{"formula": "PdNiBaSb2", "sg": "No. 119", "xc": "r²SCAN", "formation energy from the elements [eV per atom]": -0.7}